Simulation summary

zinc blende AlN co-doped with 25% Mg and 8.33% W on the cation sites, stress-free, Al32Mg12W4N48 SQS supercell, one configuration
functional: r2SCAN+rVV10
mean Al charge state from Bader partitioning, positive for electron loss: 2.49 e
mean Mg charge state from Bader partitioning, positive for electron loss: 1.69 e
mean W charge state from Bader partitioning, positive for electron loss: 2.48 e
mean N charge state from Bader partitioning, positive for electron loss: -2.29 e

zinc blende AlN with Ca on 4.17% of the cation sites and Ge on 4.17% of the cation sites, stress-free, one quasi-random Al44Ca2Ge2N48 cell
functional: r2SCAN+rVV10
mean Al charge state from Bader partitioning, positive for electron loss: 2.49 e
mean Ge charge state from Bader partitioning, positive for electron loss: 2.03 e
mean Ca charge state from Bader partitioning, positive for electron loss: 1.40 e
mean N charge state from Bader partitioning, positive for electron loss: -2.43 e

orthorhombic antipolar HfO2 (space group No. 61, Pbca) containing aluminum on 9.38% and phosphorus on 9.38% of its cation sites, stress-free, Hf26Al3P3O64 SQS supercell, one configuration
functional: r2SCAN+rVV10
mean Al charge state from Bader partitioning, positive for electron loss: 2.59 e
mean Hf charge state from Bader partitioning, positive for electron loss: 2.72 e
mean P charge state from Bader partitioning, positive for electron loss: 3.82 e
mean O charge state from Bader partitioning, positive for electron loss: -1.41 e

zinc blende Al0.67Sc0.33N with Zn on 8.33% of the cation sites and Hf on 8.33% of the cation sites, stress-free, one quasi-random Al24Sc16Hf4Zn4N48 cell
functional: r2SCAN+rVV10
mean Al charge state from Bader partitioning, positive for electron loss: 2.48 e
mean Sc charge state from Bader partitioning, positive for electron loss: 1.86 e
mean Zn charge state from Bader partitioning, positive for electron loss: 1.05 e
mean Hf charge state from Bader partitioning, positive for electron loss: 2.27 e
mean N charge state from Bader partitioning, positive for electron loss: -2.14 e

AlN:Li,V (12.5 and 12.5 cat%, respectively), layered hexagonal structure with the layers fixed flat, stress-free, Al36Li6V6N48 SQS supercell, one configuration
functional: r2SCAN+rVV10
mean Al charge state from Bader partitioning, positive for electron loss: 2.52 e
mean V charge state from Bader partitioning, positive for electron loss: 1.99 e
mean Li charge state from Bader partitioning, positive for electron loss: 0.87 e
mean N charge state from Bader partitioning, positive for electron loss: -2.25 e

rock salt AlN with Li on 8.33% of the cation sites and P on 8.33% of the cation sites, stress-free, one quasi-random Al40Li4P4N48 cell
functional: r2SCAN+rVV10
mean Al charge state from Bader partitioning, positive for electron loss: 2.54 e
mean P charge state from Bader partitioning, positive for electron loss: 3.13 e
mean Li charge state from Bader partitioning, positive for electron loss: 0.88 e
mean N charge state from Bader partitioning, positive for electron loss: -2.45 e

zinc blende AlN co-doped with 8.33% Sr and 8.33% Sn on the cation sites, stress-free, Al40Sr4Sn4N48 SQS supercell, one configuration
functional: r2SCAN+rVV10
mean Al charge state from Bader partitioning, positive for electron loss: 2.48 e
mean Sn charge state from Bader partitioning, positive for electron loss: 1.97 e
mean Sr charge state from Bader partitioning, positive for electron loss: 1.41 e
mean N charge state from Bader partitioning, positive for electron loss: -2.35 e

NaCl-type AlN with 25% Zn and 25% Ge substitution on the cation sublattice, stress-free, Al24Zn12Ge12N48 SQS supercell, one configuration
functional: r2SCAN+rVV10
mean Al charge state from Bader partitioning, positive for electron loss: 2.53 e
mean Ge charge state from Bader partitioning, positive for electron loss: 2.15 e
mean Zn charge state from Bader partitioning, positive for electron loss: 1.22 e
mean N charge state from Bader partitioning, positive for electron loss: -2.11 e

AlN:Be,Ti (4.17 and 4.17 cat%, respectively), layered hexagonal structure with the layers fixed flat, stress-free, Al44Be2Ti2N48 SQS supercell, one configuration
functional: r2SCAN+rVV10
mean Al charge state from Bader partitioning, positive for electron loss: 2.53 e
mean Be charge state from Bader partitioning, positive for electron loss: 1.75 e
mean Ti charge state from Bader partitioning, positive for electron loss: 2.07 e
mean N charge state from Bader partitioning, positive for electron loss: -2.48 e

zinc blende AlN co-doped with 16.7% Ca and 16.7% Ge on the cation sites, stress-free, Al32Ca8Ge8N48 SQS supercell, one configuration
functional: r2SCAN+rVV10
mean Al charge state from Bader partitioning, positive for electron loss: 2.48 e
mean Ge charge state from Bader partitioning, positive for electron loss: 2.00 e
mean Ca charge state from Bader partitioning, positive for electron loss: 1.43 e
mean N charge state from Bader partitioning, positive for electron loss: -2.23 e

layered hexagonal (held flat) AlN with Mg on 12.5% of the cation sites and Hf on 12.5% of the cation sites, with the dopants confined to every second basal plane, Al36Mg6Hf6N48 supercell, zero stress
functional: r2SCAN+rVV10
mean Al charge state from Bader partitioning, positive for electron loss: 2.51 e
mean Mg charge state from Bader partitioning, positive for electron loss: 1.71 e
mean Hf charge state from Bader partitioning, positive for electron loss: 2.36 e
mean N charge state from Bader partitioning, positive for electron loss: -2.39 e

antipolar orthorhombic (Pbca) ZrO2 with Al on 6.25% of the cation sites and Ta on 6.25% of the cation sites, clamped to the polar phase's (001) plane at +2% biaxial strain, in its own lowest orientation, one quasi-random Zr28Al2Ta2O64 cell
functional: r2SCAN+rVV10
mean Al charge state from Bader partitioning, positive for electron loss: 2.59 e
mean Zr charge state from Bader partitioning, positive for electron loss: 2.69 e
mean Ta charge state from Bader partitioning, positive for electron loss: 3.04 e
mean O charge state from Bader partitioning, positive for electron loss: -1.35 e